Within BEEF-vdW, Cu7BiO12 (Im-3) is found to have a N(E) within ~0.4 eV of E_F of 0.465 states/eV per atom.
A neutral S-site vacancy (site 2 of 5) in Ti2Pt3S5Se5 (P3m1, No. 156) (45-atom cell) was studied in r2SCAN+D3(BJ), where its N(E) within ~0.4 eV of E_F equals 0.294 states/eV per atom.
Within HSE06 hybrid DFT, Zr incorporated on the Ti sublattice in HfTiInN (P-3m1, No. 164) (1 in 8) is found to have a N(E) within ~0.4 eV of E_F of 0.331 states/eV per atom.
LaPdP (P6_3/mmc, No. 194) was studied in HSEsol+SOC (remark: doubtful), where its N(E) within ~0.4 eV of E_F equals 0.210 states/eV per atom.
Ge substituting for Ni in Zr3NiO (Cmcm) (1 in 6) was studied in DFT (PBEsol), where its N(E) within ~0.4 eV of E_F equals 0.713 states/eV per atom.
Within HSE06 hybrid DFT, a neutral N-site vacancy (next to 5 Ti) in TiNbCN (P-6m2, No. 187) (36-atom cell) is found to have a N(E) within ~0.4 eV of E_F of 0.359 states/eV per atom.
A neutral Mo-site vacancy in MoRh7 (Fm-3m, No. 225) (32-atom cell) was studied in DFT (PBEsol), where its N(E) within ~0.4 eV of E_F equals 1.099 states/eV per atom.
Heusler HfCo2Ga was studied in r2SCAN meta-GGA, where its N(E) within ~0.4 eV of E_F equals 0.434 states/eV per atom, its spin polarization around the Fermi energy equals 49.09 % and its highest spin moment of any atom equals 0.752 μB.
Zr2CoNiSb2 (Fdd2, No. 43) was studied in DFT (PBEsol), where its N(E) within ~0.4 eV of E_F equals 0.478 states/eV per atom.
Within r2SCAN meta-GGA, Cl incorporated on the S sublattice in CrNi3S4 (P-43m, No. 215) (1 in 16) (remark: doubtful) is found to have a N(E) within ~0.4 eV of E_F of 0.561 states/eV per atom, a spin polarization around the Fermi energy of -44.89 %, a total spin moment m_s of the cell of 6.526 μB and a highest spin moment of any atom of 1.172 μB.
In substituting for Zn in Y5Zn2Bi (I4/mcm) (1 in 8) was studied in HSE06 hybrid DFT, where its N(E) within ~0.4 eV of E_F equals 0.643 states/eV per atom.
CaPdSi (P2_1/c, No. 14) was studied in BEEF-vdW, where its N(E) within ~0.4 eV of E_F equals 0.392 states/eV per atom.
Within r2SCAN+D3(BJ), Ag16Al15Sn (R3m, No. 160) (remark: doubtful) is found to have a N(E) within ~0.4 eV of E_F of 0.258 states/eV per atom.
Ba8Rh3Ag (R-3m) was studied in r2SCAN meta-GGA, where its N(E) within ~0.4 eV of E_F equals 0.617 states/eV per atom.
Rh incorporated on the W sublattice in δ-WN (P-6m2, No. 187) (1 in 18) was studied in HSE06 hybrid DFT, where its N(E) within ~0.4 eV of E_F equals 0.342 states/eV per atom.
Within HSE06 hybrid DFT, Ga substituting for Au in Nb3Au (Pm-3n) (1 in 8) is found to have a N(E) within ~0.4 eV of E_F of 0.892 states/eV per atom.
Within DFT (PBEsol), Pd7PtGe4Si4 (Cm, No. 8) (close pair) is found to have a N(E) within ~0.4 eV of E_F of 0.265 states/eV per atom and a pair interaction energy (negative = attractive) of -0.063 eV.
Co6Hf2ZrSi6 (Fmmm, No. 69) was studied in r2SCAN meta-GGA, where its N(E) within ~0.4 eV of E_F equals 0.486 states/eV per atom.
A neutral Ca-on-Mg antisite (site 4 of 5) in CaMg14Zr (P4/mmm) (32-atom cell) was studied in r2SCAN+SOC, where its N(E) within ~0.4 eV of E_F equals 0.559 states/eV per atom.
Within OFR2, Mo incorporated on the W sublattice in BaW4O12 (Im-3m, No. 229) (1 in 8) is found to have a N(E) within ~0.4 eV of E_F of 0.172 states/eV per atom.
Within DFT-LDA, MoCoGe4 (Pmc21) is found to have a N(E) within ~0.4 eV of E_F of 0.436 states/eV per atom.
Within AM05, Ti substituting for Hf in CaHfIr (P4/nmm) (1 in 8) is found to have a N(E) within ~0.4 eV of E_F of 0.901 states/eV per atom.
Within HSE06 hybrid DFT, a neutral Ca antisite on the Pd site (5-fold site) in Ca2PtPd3Ga4 (P-4m2, No. 115) (30-atom cell) is found to have a N(E) within ~0.4 eV of E_F of 0.349 states/eV per atom.
MoReS3Se (Pmm2, No. 25) was studied in HSE06+D3(BJ), where its N(E) within ~0.4 eV of E_F equals 0.381 states/eV per atom.
Ta incorporated on the Bi sublattice in Y2BiO2 (I4/mmm, No. 139) (1 in 5) was studied in HSE06 hybrid DFT, where its N(E) within ~0.4 eV of E_F equals 0.325 states/eV per atom.
Sr9Al8SnSi18 (P1, No. 1) (middle pair) was studied in r2SCAN+SOC, where its N(E) within ~0.4 eV of E_F equals 0.186 states/eV per atom.
A neutral Ta-on-As antisite (next to 4 As, 4 Ta and 1 V) in TaVSi2As2 (P4mm) (24-atom cell) was studied in r2SCAN meta-GGA, where its N(E) within ~0.4 eV of E_F equals 0.292 states/eV per atom.
Within DFT (PBEsol), a neutral Ni antisite on the Cu site in Ni2CuAl2 (R3m, No. 160) (35-atom cell) is found to have a N(E) within ~0.4 eV of E_F of 0.575 states/eV per atom.
FeCo3Pt2Ni6 (Immm, No. 71) was studied in r2SCAN meta-GGA, where its N(E) within ~0.4 eV of E_F equals 0.813 states/eV per atom, its spin polarization around the Fermi energy equals -64.81 %, its highest spin moment of any atom equals 3.137 μB and its ΔE_mix vs. Immm FePt5Ni6 and Immm FeCo5Ni6 equals 0.962 meV atom⁻¹.
Within rMS-RPBEl, Bi substituting for Sn in RuAgSn4 (Fmmm) (1 in 16) is found to have a N(E) within ~0.4 eV of E_F of 0.355 states/eV per atom.
A neutral H interstitial defect in Ti8AlC4 (C2/m, No. 12) (26-atom cell) was studied in r2SCAN meta-GGA, where its N(E) within ~0.4 eV of E_F equals 0.520 states/eV per atom.
Within HSE06 hybrid DFT, Y8C3Se4O (R-3m) is found to have a N(E) within ~0.4 eV of E_F of 0.225 states/eV per atom.